Computed values

niobium nitride (NbN) (space group I41md, #109) | r²SCAN | mass density: 8.168 g/cm^3 | ⟨d_NN⟩: 2.219 Å | lattice parameter a: 2.905 Å | lattice parameter c: 10.31 Å | mean N-site bond distance (CN = 6): 2.234 Å [measured: NbN (hexagonal): density = 8.4 g/cm³]
filled skutterudite LaRu4P12, -1.5% (001) biaxial strain | GGA-PBEsol | mass density: 5.969 g/cm^3 | ⟨d_NN⟩: 2.329 Å | shortest P nearest-neighbour distance: 2.260 Å | maximum first-shell P–neighbour separation r_max: 2.346 Å | ε_zz (z normal to the (001) plane): 1.068 %
calcium titanium tin oxide (Ca3Ti2SnO9) (space group Amm2, #38) | GGA-PBE | mass density: 3.462 g/cm^3 | ⟨d_NN⟩: 1.989 Å | lattice parameter a: 3.652 Å | unit-cell edge length b: 11.83 Å | lattice parameter c: 10.63 Å | Ca-site bond distance averaged over the first neighbor shell: 2.539 Å
HfZr2GeSe8 (space group Pmm2, #25) | GGA-PBE | mass density: 4.979 g/cm^3 | ⟨d_NN⟩: 2.593 Å | lattice parameter a: 3.730 Å | unit-cell edge length b: 5.296 Å | lattice parameter c: 17.99 Å | mean Se-site bond distance (CN = 2): 2.625 Å
intermetallic Ca2Hg3Sn (space group R-3m, #166) | GGA-PBE | mass density: 8.174 g/cm^3 | ⟨d_NN⟩: 3.182 Å | lattice parameter a: 5.939 Å | lattice parameter c: 15.97 Å | mean Sn-site bond distance (CN = 6): 3.166 Å
zincblende Si0.5Ge0.5, +1.2% (110) biaxial strain | GGA-PBEsol | mass density: 3.867 g/cm^3 | ⟨d_NN⟩: 2.406 Å | shortest Si nearest-neighbour distance: 2.406 Å | maximum first-shell Si–neighbour separation r_max: 2.420 Å | ε_zz (z normal to the (110) plane): -0.531 %
titanium chromium nitride (TiCrN2) (space group Pmm2, #25) | GGA-PBEsol | mass density: 6.199 g/cm^3 | ⟨d_NN⟩: 2.035 Å | lattice parameter a: 2.629 Å | unit-cell edge length b: 2.745 Å | lattice parameter c: 4.747 Å | mean Cr-site bond distance (CN = 6): 2.035 Å
cadmium manganese oxide (Cd3MnO4) (space group Pm-3m, #221) | GGA-PBEsol | mass density: 7.564 g/cm^3 | ⟨d_NN⟩: 2.322 Å | lattice parameter a: 4.644 Å | mean Cd-site bond distance (CN = 6): 2.322 Å
ordered Si0.5Sn0.5 (space group R-3m, #166) | GGA-PBEsol | mass density: 4.568 g/cm^3 | ⟨d_NN⟩: 2.539 Å | lattice parameter a: 4.175 Å | lattice parameter c: 21.21 Å | mean Sn-site bond distance (CN = 4): 2.688 Å
ZrSiC2 (space group P3m1, #156) | GGA-PBEsol | mass density: 4.516 g/cm^3 | ⟨d_NN⟩: 1.979 Å | lattice parameter a: 3.316 Å | mean Zr-site bond distance (CN = 4): 2.134 Å
cesium indium selenide (CsIn4Se3) (space group P4/mmm, #123) | DFT-LDA | mass density: 5.432 g/cm^3 | ⟨d_NN⟩: 3.005 Å | lattice parameter a: 5.281 Å | lattice parameter c: 9.089 Å | mean In-site bond distance (CN = 8): 3.241 Å
erbium niobium carbide (ErNbC2) (space group R-3m, #166) | GGA-PBEsol | mass density: 9.477 g/cm^3 | ⟨d_NN⟩: 2.280 Å | lattice parameter a: 3.239 Å | lattice parameter c: 16.44 Å | mean Er-site bond distance (CN = 6): 2.403 Å
GeS2 (space group P42/mnm) | GGA-PBEsol | mass density: 3.889 g/cm^3 | ⟨d_NN⟩: 2.354 Å | lattice parameter a: 5.771 Å | lattice parameter c: 3.507 Å | mean Ge-site bond distance (CN = 6): 2.406 Å [measured: GeS2 (orthorhombic, Fdd2): density = 3.01 g/cm³]
gallium lead oxide (GaPbO2) (space group P63/mmc, #194) | GGA-PBE | mass density: 6.318 g/cm^3 | ⟨d_NN⟩: 1.999 Å | lattice parameter a: 3.869 Å | lattice parameter c: 12.53 Å | mean Ga-site bond distance (CN = 2): 1.798 Å
rocksalt scandium nitride (space group Fm-3m, #225), +3% (001) biaxial strain | GGA-PBEsol | mass density: 4.185 g/cm^3 | ⟨d_NN⟩: 2.205 Å | shortest N nearest-neighbour distance: 2.205 Å | maximum first-shell N–neighbour separation r_max: 2.303 Å | ε_zz (z normal to the (001) plane): -1.402 % [measured: unstrained ScN (cubic, Fm-3m): density = 4.21 g/cm³ (theoretical (fully dense) density)]
titanium dioxide (TiO2) (space group Fd-3m, #227) | DFT-LDA | mass density: 1.869 g/cm^3 | ⟨d_NN⟩: 1.793 Å | lattice parameter a: 8.280 Å | mean Ti-site bond distance (CN = 4): 1.793 Å [measured: TiO2 (tetragonal): density = 4.25 g/cm³ (theoretical (fully dense))]
sodium tantalate (NaTaO3) (space group Cmcm, #63) | GGA-PBE | mass density: 4.871 g/cm^3 | ⟨d_NN⟩: 1.977 Å | lattice parameter a: 7.182 Å | unit-cell edge length b: 8.342 Å | lattice parameter c: 5.734 Å | mean Na-site bond distance (CN = 4): 2.309 Å [measured: NaTaO3 (perovskite type, Pnma): density = 7.119 g/cm³ (X-ray cell volume)]
GeZrO4 (space group P-4m2, #115) | GGA-PBEsol | mass density: 5.976 g/cm^3 | ⟨d_NN⟩: 1.951 Å | lattice parameter a: 3.434 Å | lattice parameter c: 5.369 Å | mean Ge-site bond distance (CN = 4): 1.919 Å
SnCuO2 (space group P4mm) | PBE+D3(BJ) | mass density: 5.885 g/cm^3 | ⟨d_NN⟩: 2.035 Å | lattice parameter a: 3.859 Å
hafnium vanadium oxide (HfVO4) (space group P-4m2, #115) | GGA-PBEsol | mass density: 8.166 g/cm^3 | ⟨d_NN⟩: 1.976 Å | lattice parameter a: 3.442 Å | lattice parameter c: 5.037 Å | mean V-site bond distance (CN = 4): 1.945 Å
MgSnO3 (space group Pm-3m) | GGA-PBE | mass density: 4.869 g/cm^3 | ⟨d_NN⟩: 2.179 Å | lattice parameter a: 4.024 Å | mean Mg-site bond distance (CN = 12): 2.845 Å
yttrium scandium nitride (YSc2N3) (space group P-3m1, #164) | GGA-PBE | mass density: 4.891 g/cm^3 | ⟨d_NN⟩: 2.305 Å
half-Heusler NiFeSb | GGA-PBEsol (remark: not the ground state) | mass density: 8.202 g/cm^3 | ⟨d_NN⟩: 2.495 Å | lattice parameter a: 5.762 Å | mean Fe-site bond distance (CN = 4): 2.495 Å [measured: a = 5.72 Å (C1_b half-Heusler, 298 K)]
Nb3ReS4Se4 (space group P3m1, #156) | PBE+D3(BJ) | mass density: 6.458 g/cm^3 | ⟨d_NN⟩: 2.486 Å | lattice parameter a: 3.343 Å | lattice parameter c: 24.15 Å | mean Nb-site bond distance (CN = 6): 2.525 Å